First-principles data

compound & case & functional & remark & result \\
\hline
α-cristobalite SiO2(101) with 4.9 single silanols per nm² & etch step (*NH)2(*O)SiF + HF(g) → (*NH)(*O)SiF2···*NH2 (HF adding across the Si-N back bond; NH in place of two of the site's O neighbours), 1.63 nm² cell & r²SCAN+rVV10 & this method missed its lab check on barriers; a lower path may exist & intrinsic activation energy (relative to the adsorbed reactant) 0.92 eV; transition-state energy vs. reactants at infinite separation 0.31 eV; transition-state energy relative to the final state, E$_{TS}$ − E$_{FS}$ 0.73 eV \\
(111)-oriented silicon in which every top surface atom carries one H atom & etch step (*Si)SiH2F + H2O(g) → *SiH + SiH2F(OH)(g) (H2O breaking the last Si-Si back bond), cell area 1.15 nm² & rev-vdW-DF2//r²SCAN+rVV10 & r2SCAN+rVV10 missed its lab check on barriers & energy barrier from the adsorbed reactants to the transition state 1.14 eV; relative TS energy (separated reactants = 0) 0.94 eV; E$_{a}$,rev (from adsorbed products) 1.89 eV; largest forward energy span between any two states of the reaction profile, including desorption 1.14 eV \\